Simulation summary

HfZrAs2S2 in Imm2 was studied in GGA-PBEsol (remark: without LO-TO splitting), where its ω_max(Γ) equals 319 cm⁻¹.
Within vdW-DF3-opt2, the (110) surface of zircon-type ScVO4 in I41/amd (9.6 Å film) (remark: doubtful: it includes the strain energy of another functional's geometry) is found to have a surface formation energy of 0.94 J/m^2.
Cd4ZnSTe2Se2 in C2 was studied in r²SCAN, where its electron band mass equals 0.10 m_e.
Within rVV10, a sheet of CaS2O6 in R3 (2 layers) (remark: doubtful) is found to have an IP of 8.31 eV.
HfNb5Mn4Ru2 in I4mm (far pair) was studied in GGA-PBEsol, where its density of states within about 0.4 eV of the Fermi energy equals 0.632 states/eV per atom and its pair binding energy (negative = bound) equals -0.160 eV.
A bromine-on-selenium substitution (next to 1 Cu and 2 Sb) in BaCu2Sb2Se6 in P-1 (1 in 18) was studied in GGA-PBEsol (remark: doubtful), where its substitution energy equals -0.38 eV.
CaAuAl2 in Cmcm was studied in HSEsol, where its calculated VBM–CBM gap equals 0.00 eV.
Ca4MgTeS4 in Immm was studied in r²SCAN (remark: doubtful: the cell and its end members may not have kept one structure), where its mixing enthalpy with respect to Immm Ca4MgS5 and Immm Ca4MgTe5 equals 47.99 meV per atom.